Simulation summary

| Compound | System | Theory | Result |
|---|---|---|---|
| the third transition state in the aqueous cleavage of the Ge-O bond of Ge(OH)3-OH by HF2⁻ | 3 further explicit waters, etchant at 1 mol/L, associative path; at this point: Ge-O breaks | B3LYP-D4/C-PCM | Ge-O bond distance (bond to the leaving group) 2.768 Å; modulus of the imaginary frequency ω_i 92 1/cm |
| second transition state in the aqueous cleavage of the Ge-O bond of GeF3-OGe(OH)3 (a cluster model of GeO2) by H2O2 (keeping its O-O bond) | 3 further explicit waters, etchant at 1 mol/L, associative path; at this point: H transfer | B3LYP-D4/C-PCM | Ge-O bond distance (bond to the leaving group) 1.764 Å; modulus of the imaginary frequency ω_i 332 1/cm |
| third transition state in the aqueous cleavage of the Ge-O bond of Ge(OH)3-OSiH3 (a cluster model of SiGe's oxide) by two HF | 3 further explicit waters, etchant at 1 mol/L, its parts already together, associative path; at this point: Ge-F forms and H transfer | B3LYP-D4/C-PCM | Ge-O bond distance (bond to the leaving group) 1.811 Å; modulus of the imaginary frequency ω_i 142 1/cm; r(Ge–F, forming) 2.312 Å; ∠(incoming group···central atom–leaving group) 81 ° |
| the first transition state in the aqueous cleavage of the Ge-O bond of Ge(OH)3-OGeH3 (a cluster model of GeO2) by OH⁻ | 3 further explicit waters, etchant at 1 mol/L, associative path; at this point: Ge-O forms and H transfer | B3LYP-D4/C-PCM | Ge-O bond distance (bond to the leaving group) 1.825 Å; modulus of the imaginary frequency ω_i 175 1/cm; r(Ge–O, forming) 2.185 Å; ∠(incoming group···central atom–leaving group) 174 ° |
| third transition state in the aqueous cleavage of the Ge-O bond of Ge(OH)3-OGe(OH)3 (a cluster model of GeO2) by NH2OH (by its O) | 3 further explicit waters, etchant at 1 mol/L, associative path; at this point: Ge-O breaks | B3LYP-D4/C-PCM | Ge-O bond distance (bond to the leaving group) 2.482 Å; modulus of the imaginary frequency ω_i 49 1/cm |